Calculated properties

Calculations on hexagonal Hf$_{3}$SiC$_{2}$ [P6$_{3}$/mmc, no. 194] (compare: mixture) with RPBE against the same mixture relaxed again yield a RPBE energy relative to the mixture of competing phases of 35 meV per atom. Calculations on cubic Sc$_{6}$Al$_{2}$N [Fm$\bar{3}$m, no. 225] (compare: mixture) with RPBE against the same mixture relaxed again yield a RPBE energy relative to the mixture of competing phases of 36 meV per atom.